DFT results

Formula & Space group & Case & Method & Remark & Result \\
\hline
Ru-decorated Σ13 [-111](431) symmetrical tilt boundary in fcc copper & - & solute coverage 1.02 atoms/nm² & RPBE & the same calculation in r2SCAN missed its lab check & strongest-binding-site segregation energy, relative to the most stable site in bulk Cu (negative if bound) 0.01 eV \\
aqueous [Sc(H3SiO4)(OH)(H2O)4]⁺ & - & octahedral, singlet, ligand bound by 1 O, protonated at O ×3; ligand, in any protonation state: silicate & ωB97M-V/SMD//B3LYP-D4 with 12 explicit outer waters & - & summed IAO partial charge of the outer waters 0.54 e \\
polar orthorhombic (Pca21) ZrO2 with Mg on 6.25% of the cation sites and Ta on 12.5% of the cation sites & - & stress-free, one quasi-random Zr26Ta4Mg2O64 cell, uniform polarization reversal with oxygen crossing the cation planes, through Pbcm & HSE06 on r2SCAN+rVV10 geometries & not checked against measurements & polarization switching barrier 169.4 meV per formula unit \\
CuInP$_2$S$_6$-type CuSbP$_2$S$_6$ monolayer & - & P up, relaxed from a polar starting geometry & r2SCAN+rVV10 & this method missed its lab check; another form is lower than the polar one & z$_{cation}$ − z$_{mid}$ 1.357 Å \\
O/Mo(110) (2×1), 0.5 ML in threefold hollow sites & - & band of the Mo-N stretch of NH2 bonded to Mo and N (mixed with the skeletal bend at NH bonded to two Mo and N; one mode per cell) at the reacting site after the step N2H4 → NHNH2* + H* (N2H4 dissociates at a bond to H), computational cell 1.1 nm² in area & GGA-PBEsol & such values missed their lab check in r2SCAN+rVV10; the product may have lower forms & harm. freq. 411 cm^-1 \\
out-diffusion of C toward the ferromagnetic Ni(111) surface & - & 2.1 C nm⁻², initial state: lowest-energy site 2.15–4.3 Å deep, final state: lowest-energy site ≤ 2.15 Å deep & RPBE + harmonic transition-state theory on rescaled rev-vdW-DF2 geometries and vibrations & the same calculation in rev-vdW-DF2 missed its lab check & decadic logarithm of the 200 °C rate coefficient in s⁻¹ -6.1; decadic logarithm of the 300 °C rate coefficient in s⁻¹ -2.7; decadic logarithm of the 400 °C rate coefficient in s⁻¹ -0.4 \\
the reaction Al(acac)(CH3)2* → Al(CH3)2* + acac* on Pt(111) & - & acac: acetylacetonate & r2SCAN+rVV10//rev-vdW-DF2 & the same calculation in rev-vdW-DF2 missed its lab check; a bond is so stretched that an adsorbate may be little more than its pieces; a reactant or product has no intact minimum; further bonds break past the saddle & intrinsic activation energy of the surface step, from the adsorbed reactant 0.75 eV \\
silicon-rich hydrogenated amorphous silicon nitride (SiN:H) with 13% H (modelled as Si52N56H16) & - & reaction Si-Si + NH3 → Si-NH2 + H-Si of one molecule with one Si-Si bond, at one 2.34 Å bond picked as typical, with the attacked Si bonded to 3 N and 1 Si, and the leaving Si to 2 N and 2 Si at angles of 98°, 118° and 121° to the bond, in the product & r2SCAN+rVV10 & the glass is a bond-switching model; other bonds change too & internuclear distance r(Si–Si), attacked atom to leaving atom 2.97 Å; distance between the attacked Si and the N of the molecule 1.75 Å; interatomic distance between the reacting molecule's N and the migrating H 2.40 Å; interatomic distance between the departing Si and the migrating H 1.45 Å \\
Ta & Im-3m & Bi on Ta's site & PBEsol on r2SCAN geometries & not checked against measurements & solution energy of Bi relative to bulk Bi 0.84 eV \\
amorphous InGaZnO_x (In/Ga/Zn molar ratio 1/2/1) & - & O atom (bonded to 2 In, 1 Ga and 1 Zn; 2.99 Å from the defect) at an O vacancy holding two H (charge 0; as two H on metals; the missing O was bonded to 2 Ga and 1 Zn; nearest metals Zn at 1.7 Å, Ga at 1.9 Å, Ga at 2.1 Å, Ga at 3.1 Å and Zn at 3.3 Å) & HSE06 on r2SCAN geometries & such values missed their lab check; a learned potential made the glass & ¹⁷O C_Q 1.50 MHz \\
wurtzite AlN & P63mc & interstitial N next to interstitial N, charge +1, spin 1/2, about C1 symmetry, nucleus: Al with 4 N at 1.87 to 1.88 Å, 2.76 Å from the atom with the most spin & PBEsol on HSE06 geometries & - & quadrupole coupling constant C$_Q$(²⁷Al) 4.84 MHz; ∫(ρ↑ − ρ↓) dV over the atom's Voronoi cell 0.013 electrons \\
LiNbO3-type lithium tantalate & - & vanadium at the Li position & DD-RSH-CAM & less sure for a partly filled d or f shell; this method missed its lab check & (4+/3+) transition level above the valence band 1.97 eV; (4+/3+) transition level below the conduction band 4.57 eV; (3+/2+) triple donor level above the valence band 2.76 eV; (3+/2+) triple donor level below the conduction band 3.78 eV; (2+/1+) double donor level above the valence band 4.59 eV; (2+/1+) double donor level below the conduction band 1.95 eV \\